formula; case; method; remark; ⁷¹Ga quadrupole coupling C_Q (eQV_zz/h) [MHz]
a-InGaZnO₄ (cooling rate 3 K/ps); "Ga atom (bonded to 4 O; 2.71 Å from the defect) at interstitial H (charge -1; as H on metal; nearest metals Zn at 1.5 Å, Ga at 2.5 Å, Ga at 2.7 Å, In at 2.9 Å and Ga at 3.0 Å)"; LAK on r²SCAN geometries; "such values missed their lab check; a learned potential made the glass; usually not the lowest form at this charge; includes a lasting rearrangement of the glass"; 11.2